compound; space group; theory; ΔEf [eV per atom]
AlHg2LiO4; P2/c, monoclinic; r2SCAN; -1.59
LiMgCuAl; Cm; r2SCAN; -0.15
Zr3Ca2O8; P-1, triclinic; HSE06; -3.43
NbCa2SbO7; Ima2, orthorhombic; r2SCAN; -2.75
AlAu3La2; Pmm2, orthorhombic; r2SCAN; -0.87
Rb3HTe; Pm-3m, cubic; r²SCAN+rVV10; -0.86
CuAg5B10O18; P21, monoclinic; r2SCAN; -1.95
Nb20ScGdLi2O32; P1, triclinic; r2SCAN; -2.55